DFT results

When the reaction Ru(dmbd)(CO)3* → Ru(CH3C(CH)C(CH2)CH3)(CO)3* + H* on Ru(0001) precovered with 3.8 CO per nm² (1.59 nm² cell, dmbd: 2,3-dimethylbutadiene) is calculated with rev-vdW-DF2 (remark: this method missed its lab check on clean surfaces' barriers), the saddle-point energy with respect to the gaseous reactant is -3.54 eV.
When the reaction Mo(PhMe)2* → Mo(PhMe)* + PhMe* on Mo(110) precovered with 9.1 NH per nm² (slab cell with a surface area of 1.75 nm²) is calculated with rev-vdW-DF2 (remark: this method missed its lab check on clean surfaces' barriers; the layer has a lower arrangement that the search missed; the path may rise further; any barrier to entering the layer is left out; only an estimate, as no saddle converged), the saddle-point energy with respect to the gaseous reactant is -0.20 eV.
When the reaction Ni(CH2CHCH2)(Cp)* → Ni(cyclo[CCHCHCHCH])(CH2CHCH2)* + H* on Al/Ni-terminated NiAl(110) precovered with 22.4 Ni per nm² (slab cell with a surface area of 0.94 nm²) is calculated with rev-vdW-DF2 (remark: this method missed its lab check on clean surfaces' barriers; the barrier may be too high, as the path starts above the reactants' lowest state; only an estimate, as no saddle converged), the saddle-point energy with respect to the gaseous reactant is -2.15 eV.
We ran rev-vdW-DF2 on the surface reaction SiH₂Cl₂* → SiHCl₂* + H* on the silicon-terminated (111) face of C54-phase TiSi₂ at an initial N(CH₃)₂ coverage of 3.7 per nm² (slab cell with a surface area of 1.36 nm²) (remark: this method missed its lab check on clean surfaces' barriers; the layer rearranges into a higher form than its reference, and a lower one may exist; any barrier to entering the layer is left out) and found that its saddle-point energy with respect to the gaseous reactant is 0.02 eV.
When *SiH₂I₂ → *SiH₂I + *I on the Si/Ti-terminated Ti₅Si₃(0001) facet is calculated with optB88-vdW//rev-vdW-DF2 (remark: the same calculation in rev-vdW-DF2 missed its lab check; the program warned about an electronic state; it probably has a faster way to split), the saddle-point energy with respect to the gaseous reactant is -2.82 eV.
We ran optB88-vdW//rev-vdW-DF2 on *CH₃CH₂I → *CH₂CH₂I + *H on CH₂CHCH₂*-precovered Ir(111), 2.9 CH₂CHCH₂* nm⁻² (slab cell with a surface area of 1.03 nm²) (remark: the same calculation in rev-vdW-DF2 missed its lab check on clean surfaces' barriers; the layer rearranges into a higher form than its reference, and a lower one may exist; any barrier to entering the layer is left out; further bonds break past the saddle) and found that its saddle-point energy with respect to the gaseous reactant is -0.36 eV.
We ran rev-vdW-DF2 on the reaction RhF6* → RhF5* + F* on Si-terminated MnP-type RhSi(011) (axes b < a < c) precovered with 10.1 F per nm² (slab cell with a surface area of 1.58 nm²) (remark: this method missed its lab check on clean surfaces' barriers; the layer has a lower arrangement that the search missed; the saddle has no imaginary mode on a rigid slab; a structure isn't fully relaxed; the surface itself rearranges; the layer rearranges into a higher form than its reference, and a lower one may exist; may include a further rebuilding of the surface; any barrier to entering the layer is left out) and found that its saddle-point energy with respect to the gaseous reactant is -5.08 eV.
We ran optB88-vdW//rev-vdW-DF2 on the reaction C2H2* → 2 CH* on Ru/Si-terminated CsCl-type RuSi(110) precovered with 14.4 Si per nm² (0.97 nm² cell) (remark: the same calculation in rev-vdW-DF2 missed its lab check on clean surfaces' barriers; the barrier may be too high, as the path starts above the reactants' lowest state; the surface itself rearranges) and found that its saddle-point energy with respect to the gaseous reactant is -0.47 eV and its transition-state energy relative to that on the clean surface, both referenced to the gas phase is 0.09 eV.